Q: What does LAK on r2SCAN geometries give for N-substituted Si3Ge (P-4m2, 1.56% of Ge atoms replaced, dopant density 1.9×10²⁰ cm⁻³) (ordered alloy, periodic array of neutral dopants, at the undoped r2SCAN lattice, site symmetry m, no spin-orbit coupling) (remark: not checked against measurements; another form is close in energy, and other methods may prefer it; one dopant per cell can't show mixed charge states)?
A: The number of free carriers per dopant in the host's bands is 0.00.

Task: estimate the TASK on r2SCAN geometries result for a 3C-SiC crystal (F-43m) with 3.0×10²¹ zinc atoms per cubic centimeter incorporated on 6.25% of its carbon sites (periodic array of neutral dopants, at the undoped r2SCAN lattice, no spin-orbit coupling) (remark: not checked against measurements; one dopant per cell can't show mixed charge states).
Answer: number of free carriers per dopant in the host's bands 0.00